Calculated properties

Task: estimate the rev-vdW-DF2 result for an ordered monolayer of the thiol C10H5F17S (R-SH → RS* + ½ H2, R = 1H,1H,2H,2H-perfluorodecyl) on bare Cu(111) (3.04 molecules per nm², 1 per cell) (remark: this kind of calculation missed its lab check; without the metal adatoms that real thiolates bind; such tilts were far too large).
Answer: chain tilt with respect to the substrate normal 45 degrees